{"formula": "gas-phase reaction Co(CO)3(NO) → Co(CO)3 + NO", "xc": "CCSD(T)//PBE0-D3(BJ)", "remark": "not checked against measurements; a large T1 diagnostic; the program warned about an electronic state", "bond dissociation enthalpy at 298 K [kJ/mol]": 246.4}